Calculated properties

clean platinum (111) versus OH-terminated amorphous SiO2 (4.1 OH/nm²), initial uptake of MoCl5 after the inhibitor trimethoxy(propyl)silane (100 Pa; a full layer wherever it stays), precursor partial pressure 10 Pa by transition-state theory on optB88-vdW//r2SCAN+rVV10 (no better than guessing on published processes) (remark: r2SCAN+rVV10 missed its lab check on sticking probabilities; first steps on ideal surfaces, not a film's selectivity; one patch of a glass that a learned potential made; the slab has a lower form; this approach missed its lab check on selectivity; uptake on Pt(111) is rough; uptake on SiO2 may be too low) → log10 of the uptake rate on Pt(111) over that on SiO2 (250 °C) 21.3, log10 of the uptake rate on Pt(111) over that on SiO2 (400 °C) 17.4